Computed values

Formula  Space group  measured  Functional  Remark  Result
Cs2TiCl4IBr  I4mm  -  r²SCAN  -  density 3.616 g/cm³; mean distance to the nearest neighbour 2.728 Å; lattice constant a 7.709 Å; lattice constant c 10.23 Å; mean distance from the Ti site to its 6 nearest neighbours 2.453 Å
Ti2Co4Al3  P-3m1  -  HSEsol  -  net magnetic moment 0.6 μB per atom
Fe2Al9  P21/c  -  rSCAN  -  density of states within about 0.4 eV of the Fermi level 0.437 states/eV per atom
Ni2Cu3Au3  P2/m  -  r²SCAN  -  mean distance from the Ni site to its 12 nearest neighbours 2.634 Å
ordered MgS0.125Se0.875  P3m1  -  mBEEF  doubtful: it includes the strain energy of another functional's geometry  formation energy -1.4 eV per atom
ScCu2Zn  Fm-3m  -  r²SCAN  -  volume 14 Å³ per atom
LiBaPb3B3N6  R-3m  -  PET-MAD-S 1.6 (machine-learned potential)  -  bulk modulus 78 GPa
Sc5NbRu8In2  P2/m  -  PBEsol  -  bulk modulus 176 GPa
Cd4MgHgSe4Te2  Pmm2  -  PET-OMat-S (machine-learned potential)  -  volume 32 Å³ per atom
TiCo2NiAl2  Amm2  -  MS-B86bl  doubtful: it includes the strain energy of another functional's geometry  formation energy -0.6 eV per atom
Pb4SSe2Te  P4mm  -  LDA  -  formation energy -0.5 eV per atom
Au4Ga3Sb  I4/mmm  -  r²SCAN  -  density 11.45 g/cm³; mean distance to the nearest neighbour 2.661 Å; lattice constant a 5.468 Å; lattice constant c 10.85 Å; mean distance from the Ga site to its 6 nearest neighbours 2.713 Å
C6H9NO4S  P21/c  -  HSE06+D3  -  theoretical smallest direct gap 4.939 eV
Ba2CdSe2F2  P-4m2  -  r²SCAN  -  elastic constant C33 61.33 GPa; elastic constant C44 31.25 GPa; Poisson's ratio (Hill average) 0.285; longitudinal speed of sound in a polycrystal 3.867 km/s; transverse speed of sound in a polycrystal 2.121 km/s; elastic Debye temperature 240.4 K
NbRh2Cu3Al2  P3m1  -  r²SCAN  -  volume 14 Å³ per atom
SnS  P21/m  SnS (Pnma): electron mass = 0.45 m_e (density-of-states, approximate)  rVV10  -  mean electron effective mass 0.24 electron masses